Simulation summary

Within DFT (PBEsol), titanium disilicide (space group Fddd) (C54 cell with b < a < c, fully relaxed shear deformation in the (001)[100] slip system) (remark: not checked against measurements) is found to have an engineering shear strain γ at the ideal shear strength of 24.5 %.
Ir (space group Fm-3m) (in shear on (111) along [1-10], other stresses relaxed) was studied in r2SCAN meta-GGA (remark: not checked against measurements; in r2SCAN an instability sets in before the peak), where its engineering shear strain γ at the ideal shear strength equals 14 %.